Computed values

compound  case  method  remark  result
a-HfO2 (6.7 OH/nm²)  reaction O-[C5H13O2Si]* + Hf(NMe2)4 → O-Hf(NMe2)3* + [C5H13O2Si]NMe2* (Hf(NMe2)4 = tetrakis(dimethylamido)hafnium) at a full inhibitor layer of trimethoxy(propyl)silane (bound by Si(nPr)(OMe)3 + H* → SiC5H13O2* + CH4O; 2.5 per nm²), less one molecule per cell,, 1.19 nm² cell, gas at 10 Pa  transition-state theory on rev-vdW-DF2//r2SCAN+rVV10  not checked against measurements; a by-product's leaving isn't counted; from a constrained structure, not a true saddle; one patch of a glass that a learned potential made; other bonds change too; the product can fall back, so it assumes a further step that takes 1 s; the true top may be higher; with estimated vibrations  log10 of the site-normalised net rate (s⁻¹) at 150 °C, parallel reactions not considered -22.4; log10 of the site-normalised net rate (s⁻¹) at 250 °C, parallel reactions not considered -22.1; log10 of the site-normalised net rate (s⁻¹) at 350 °C, parallel reactions not considered -21.9
hydroxylated m-ZrO2(-111) surface (4.5 bridging OH/nm²)  reaction C4H9O2* + H2O → C4H10O2 + OH* at a full inhibitor layer of butanal (bound by butanal + H* → C4H9O*; 3.0 per nm²), 1.33 nm² cell, gas at 10 Pa  transition-state theory on rev-vdW-DF2//r2SCAN+rVV10  r2SCAN+rVV10 missed its lab check on layers' densities and losses; a higher saddle may lie on the way  log10 of the site-normalised net rate (s⁻¹) at 150 °C, parallel reactions not considered -9.0; log10 of the site-normalised net rate (s⁻¹) at 250 °C, parallel reactions not considered -5.3; log10 of the site-normalised net rate (s⁻¹) at 350 °C, parallel reactions not considered -3.4; log10 of the site-normalised net rate (s⁻¹) at 450 °C, parallel reactions not considered -2.0
a-SiO2 (4.1 OH/nm²)  reaction O-[C3H9Si]* + Ru(acac)3 → O-Ru(acac)2* + [C3H9Si]acac (Ru(acac)3 = tris(acetylacetonato)ruthenium) at a full inhibitor layer of (dimethylamino)trimethylsilane (bound by SiMe3(NMe2) + H* → SiC3H9* + C2H7N; 2.8 per nm²), less one molecule per cell,, 1.45 nm² cell, gas at 10 Pa  transition-state theory on HSE06-D3(BJ)//r2SCAN+rVV10  not checked against measurements; a higher saddle may lie on the way; crowded by its periodic images; one patch of a glass that a learned potential made; the slab has a lower form; with estimated vibrations  log10 of the site-normalised net rate (s⁻¹) at 150 °C, parallel reactions not considered -39.5; log10 of the site-normalised net rate (s⁻¹) at 250 °C, parallel reactions not considered -32.9; log10 of the site-normalised net rate (s⁻¹) at 350 °C, parallel reactions not considered -28.4
a-Al2O3 (7.2 OH/nm²)  reaction O-H* + MoO2Cl2 → O-MoO2Cl* + HCl at a full inhibitor layer of trichloro(propyl)silane (bound by Si(nPr)Cl3 + H* → SiC3H7Cl2* + HCl; 2.7 per nm²), 1.11 nm² cell, gas at 10 Pa  transition-state theory on optB88-vdW//r2SCAN+rVV10  not checked against measurements; from a constrained structure, not a true saddle; one patch of a glass that a learned potential made; the separated products may be too high; the slab has a lower form; with estimated vibrations  log10 of the site-normalised net rate (s⁻¹) at 250 °C, parallel reactions not considered -4.0; log10 of the site-normalised net rate (s⁻¹) at 400 °C, parallel reactions not considered -3.4; log10 of the site-normalised net rate (s⁻¹) at 550 °C, parallel reactions not considered -2.9
bare W(110)  reaction thiophene → C4H3S* + H* (by C-H scission), 1.13 nm² cell, gas at 10 Pa  transition-state theory on optB88-vdW//r2SCAN+rVV10  r2SCAN+rVV10 missed its lab check on sticking probabilities; assumes that the H is carried off; with estimated vibrations  log10 of the site-normalised net rate (s⁻¹) at 150 °C, parallel reactions not considered 3.0; log10 of the site-normalised net rate (s⁻¹) at 250 °C, parallel reactions not considered 4.3; log10 of the site-normalised net rate (s⁻¹) at 350 °C, parallel reactions not considered 4.4; log10 of the site-normalised net rate (s⁻¹) at 450 °C, parallel reactions not considered 4.3
OH-terminated a-MoO3 (4.1 OH/nm²) as a model for molybdenum native oxide  reaction Ru(dmpd)2 → C14H21Ru* + H* (by C-H scission; Ru(dmpd)2 = bis(2,4-dimethylpentadienyl)ruthenium), 1.46 nm² cell, gas at 10 Pa  transition-state theory on optB88-vdW//r2SCAN+rVV10  r2SCAN+rVV10 missed its lab check on sticking probabilities; a by-product's leaving isn't counted; a structure isn't fully relaxed; from a constrained structure, not a true saddle; includes a surface proton's move; its electronic state is in doubt; one patch of a glass that a learned potential made; the product can fall back, so it assumes a further step that takes 1 s; with estimated vibrations  log10 of the site-normalised net rate (s⁻¹) at 150 °C, parallel reactions not considered -19.8; log10 of the site-normalised net rate (s⁻¹) at 250 °C, parallel reactions not considered -16.8; log10 of the site-normalised net rate (s⁻¹) at 350 °C, parallel reactions not considered -16.9; log10 of the site-normalised net rate (s⁻¹) at 450 °C, parallel reactions not considered -17.1
clean (0001) surface of ruthenium  reaction HfCp(NMe2)3 → Hf(C5H5)(NMe2)2* + NMe2* (HfCp(NMe2)3 = (cyclopentadienyl)tris(dimethylamido)hafnium) at a full inhibitor layer of hexanethiol (bound by HexSH → C6H13S* + ½ H2; 5.7 per nm²), 1.57 nm² cell, gas at 10 Pa  transition-state theory on optB88-vdW//r2SCAN+rVV10  not checked against measurements; a structure isn't fully relaxed; a surface atom is drawn up, over an unknown barrier; from a constrained structure, not a true saddle; the final products' energy is unknown; the inhibitors move aside, over an unknown barrier; with estimated vibrations  log10 of the site-normalised net rate (s⁻¹) at 150 °C, parallel reactions not considered -79.9; log10 of the site-normalised net rate (s⁻¹) at 250 °C, parallel reactions not considered -66.0; log10 of the site-normalised net rate (s⁻¹) at 350 °C, parallel reactions not considered -56.5
clean (110) surface of molybdenum  reaction MoCl5 → MoCl4* + Cl* at a full inhibitor layer of benzaldehyde (bound by benzaldehyde → C7H5O* + ½ H2; 2.0 per nm²), 1.54 nm² cell, gas at 10 Pa  transition-state theory on optB88-vdW//r2SCAN+rVV10  not checked against measurements; an upper limit; other bonds change too; the inhibitors move aside, over an unknown barrier; with estimated vibrations  log10 of the site-normalised net rate (s⁻¹) at 250 °C, parallel reactions not considered 4.1; log10 of the site-normalised net rate (s⁻¹) at 400 °C, parallel reactions not considered 4.1; log10 of the site-normalised net rate (s⁻¹) at 550 °C, parallel reactions not considered 4.0
amorphous TiO2 with 4.1 OH per nm²  reaction MoCp2H2 → MoH(C5H5)2* + H* (MoCp2H2 = bis(cyclopentadienyl)dihydridomolybdenum), 1.46 nm² cell, gas at 10 Pa  transition-state theory on r2SCAN+rVV10  this method missed its lab check on sticking probabilities; one patch of a glass that a learned potential made; the product can fall back, so it assumes a further step that takes 1 s; with estimated vibrations  log10 of the site-normalised net rate (s⁻¹) at 150 °C, parallel reactions not considered -14.9; log10 of the site-normalised net rate (s⁻¹) at 250 °C, parallel reactions not considered -13.4; log10 of the site-normalised net rate (s⁻¹) at 350 °C, parallel reactions not considered -13.2; log10 of the site-normalised net rate (s⁻¹) at 450 °C, parallel reactions not considered -13.1
amorphous Si3N4 surface with 4.3 NH2 nm⁻² and 4.3 NH nm⁻²  reaction [C7H5O2]* + HfCl4 → Cl* + [C7H5O2]HfCl3 at a full inhibitor layer of benzoic acid (bound by PhCOOH + NH2* → C7H5O2* + NH3; 4.3 per nm²), less one molecule per cell,, 1.16 nm² cell, gas at 10 Pa  transition-state theory on HSE06-D3(BJ)//r2SCAN+rVV10  not checked against measurements; its edge-sharing tetrahedra may be unusually reactive; one patch of a glass that a learned potential made; the slab has a lower form; with estimated vibrations  log10 of the site-normalised net rate (s⁻¹) at 150 °C, parallel reactions not considered -15.1; log10 of the site-normalised net rate (s⁻¹) at 250 °C, parallel reactions not considered -12.6; log10 of the site-normalised net rate (s⁻¹) at 350 °C, parallel reactions not considered -10.8
bare Pt(111)  reaction MoCl5 → MoCl4* + Cl* at a full inhibitor layer of (dimethylamino)trimethylsilane (bound by SiMe3(NMe2) → SiC5H14N* + ½ H2; 1.8 per nm²), 1.67 nm² cell, gas at 10 Pa  transition-state theory on rev-vdW-DF2//r2SCAN+rVV10  not checked against measurements; an unconfirmed saddle; its electronic state is in doubt; the inhibitors move aside, over an unknown barrier; the product can fall back, so it assumes a further step that takes 1 s; with estimated vibrations  log10 of the site-normalised net rate (s⁻¹) at 250 °C, parallel reactions not considered 0.6; log10 of the site-normalised net rate (s⁻¹) at 400 °C, parallel reactions not considered -2.5; log10 of the site-normalised net rate (s⁻¹) at 550 °C, parallel reactions not considered -4.5
a-Ta2O5 (4.7 OH/nm²)  reaction O-[C4H12NSi]* + MoCl5 → O-MoCl4* + [C4H12NSi]Cl at a full inhibitor layer of bis(dimethylamino)dimethylsilane (bound by SiMe2(NMe2)2 + H* → SiC4H12N* + C2H7N; 3.1 per nm²), less one molecule per cell,, 1.27 nm² cell, gas at 10 Pa  transition-state theory on optB88-vdW//r2SCAN+rVV10  not checked against measurements; an unconfirmed saddle; one patch of a glass that a learned potential made; other bonds change too; the adsorbed precursor is ionized, so this holds only at about one per cell; the slab has a lower form; with estimated vibrations  log10 of the site-normalised net rate (s⁻¹) at 250 °C, parallel reactions not considered -7.0; log10 of the site-normalised net rate (s⁻¹) at 400 °C, parallel reactions not considered -5.7; log10 of the site-normalised net rate (s⁻¹) at 550 °C, parallel reactions not considered -4.9
bare Co(0001)  reaction [C6H17N2Si]* + Hf(NMe2)4 → NMe2* + [C6H17N2Si]Hf(NMe2)3* (Hf(NMe2)4 = tetrakis(dimethylamido)hafnium) at a full inhibitor layer of bis(dimethylamino)dimethylsilane (bound by SiMe2(NMe2)2 → SiC6H17N2* + ½ H2; 0.7 per nm²), 1.47 nm² cell, gas at 10 Pa  transition-state theory on optB88-vdW//r2SCAN+rVV10  not checked against measurements; from a constrained structure, not a true saddle; the final products' energy is unknown; with estimated vibrations  log10 of the site-normalised net rate (s⁻¹) at 150 °C, parallel reactions not considered -19.8; log10 of the site-normalised net rate (s⁻¹) at 250 °C, parallel reactions not considered -14.4; log10 of the site-normalised net rate (s⁻¹) at 350 °C, parallel reactions not considered -12.9
pristine TiN(100)  reaction Hf(MeCp)2Me(OMe) → Hf(MeCp)2(OMe)* + Me* (Hf(MeCp)2Me(OMe) = methoxo(methyl)bis(methylcyclopentadienyl)hafnium), 1.16 nm² cell, gas at 10 Pa  transition-state theory on rev-vdW-DF2//r2SCAN+rVV10  this method missed its lab check on sticking probabilities; a higher saddle may lie on the way; crowded by its periodic images; the product can fall back, so it assumes a further step that takes 1 s  log10 of the site-normalised net rate (s⁻¹) at 150 °C, parallel reactions not considered -2.9; log10 of the site-normalised net rate (s⁻¹) at 250 °C, parallel reactions not considered -5.6; log10 of the site-normalised net rate (s⁻¹) at 350 °C, parallel reactions not considered -7.4; log10 of the site-normalised net rate (s⁻¹) at 450 °C, parallel reactions not considered -8.7
wurtzite-structure (B4) CoO(0001) with 5.7 bridging OH per nm², standing in for the native oxide of cobalt  reaction [C4H9S]* + HfCl4 → Cl* + [C4H9S]HfCl3 at a full inhibitor layer of butanethiol (bound by BuSH + OH* → C4H9S* + H2O; 5.7 per nm²), less one molecule per cell,, 1.40 nm² cell, gas at 10 Pa  transition-state theory on r2SCAN+rVV10  not checked against measurements; from a constrained structure, not a true saddle; the constraint may raise the top; the products lie above the transition state; with estimated vibrations  log10 of the site-normalised net rate (s⁻¹) at 150 °C, parallel reactions not considered -6.3; log10 of the site-normalised net rate (s⁻¹) at 250 °C, parallel reactions not considered -4.1; log10 of the site-normalised net rate (s⁻¹) at 350 °C, parallel reactions not considered -3.1
clean (111) surface of copper  reaction aniline → NHPh* + H* (by N-H scission), 0.88 nm² cell, gas at 10 Pa  transition-state theory on rev-vdW-DF2//r2SCAN+rVV10  this method missed its lab check on sticking probabilities; assumes that the H is carried off  log10 of the site-normalised net rate (s⁻¹) at 150 °C, parallel reactions not considered -4.9; log10 of the site-normalised net rate (s⁻¹) at 250 °C, parallel reactions not considered -4.1; log10 of the site-normalised net rate (s⁻¹) at 350 °C, parallel reactions not considered -3.5; log10 of the site-normalised net rate (s⁻¹) at 450 °C, parallel reactions not considered -3.0